formula, symmetry, theory, result
Rb2CaH2Cl2, P4/mmm, PBE+D3(BJ), enthalpy of formation -1.34 eV atom⁻¹
Pd2RuIrGe2, P-6m2, DFT-PBEsol, calculated energy gap 0.00 eV